Computed values

PBEsol gives tin-site arsenic in Bi<sub>2</sub>Pd<sub>6</sub>Sn in No. 8 (sublattice concentration 1/4) (remark: doubtful) a substitution energy of 1.22 eV.

PBEsol gives Cs6GaBAs4 in C2 a V/N of 40.6 Å³/atom.